DFT results

Crystal  Space group  Functional  Electronic density of states near the Fermi level (within about 0.4 eV) [states/eV per atom]  Spin polarization around the Fermi energy [%]  Largest local magnetic moment (spin contribution) [μ_B]
L12 PtNi3  Pm-3m  OFR2  1.385  -57.12  0.750